Computed values

Within r²SCAN+rVV10, the reaction O-H* + O-La(OH)2* → (O)2La(OH)* + H2O (condensation; following O-H* + LaCp3 → O-La(C5H5)2* + CpH and then O-La(C5H5)2* + H2O → O-La(C5H5)(OH)* + CpH and then O-La(C5H5)(OH)* + H2O → O-La(OH)2* + CpH; the grafted La is bonded to two O and three OH of the surface) on a-SiO₂ surface with an areal OH density of 4.1 × 10¹⁴ cm⁻² (calculated in a cell of 1.45 square nanometers) (remark: one patch of a glass that a learned potential made; other bonds change too) is found to have a change in the cell's outward dipole (at the transition state, from the surface before the step) of 0.16 e Å, a highest occupied level of the slab (after the step, with any gaseous product gone, relative to vacuum) of -7.07 eV, a lowest unoccupied level of the slab (after the step, with any gaseous product gone, relative to vacuum) of -1.57 eV and a change in the cell's outward dipole (after the step, with any gaseous product gone, from the surface before the step) of 0.25 e Å.

The etch step (*Si)SiCl3 → *SiCl + SiCl2(g) (SiCl2 leaving; once the site has reacted with 2 HCl) on Cl-terminated Si₀.₅Ge₀.₅(100)-(2×1) with one Cl per dimer atom (at the Si whose 2.04 Å and 2.38 Å bonds rupture, initially bound to Cl at 2.04, 2.04 and 2.04 Å and to Si at 2.38 Å, lateral cell area 1.22 nm²) was studied in r²SCAN+rVV10 (remark: includes the strain of a crowded layer; may include the relief of strain in an etched pit; one random arrangement of the alloy), where its change in the cell's outward dipole (after the step, with any gaseous product gone, from the surface before the step) equals -0.03 e Å.